Calculated properties

r2SCAN meta-GGA run on an O vacancy in amorphous Ga-Sn oxide (Ga:Sn = 1:1) (remark: a learned potential made the glass; not checked against measurements; the RPA puts such levels lower in energy; some of its traps are shallow in r2SCAN, and may ionise in a larger cell; at some sites another trap is over 1 eV lower) finished: standard deviation over sites of the transition level (+2/0) = 0.55 eV, standard deviation over sites of the transition level (+2/0, after any downhill hop at each charge) = 0.56 eV, standard deviation over sites of the transition level (+2/0, with both charges kept at one site) = 0.46 eV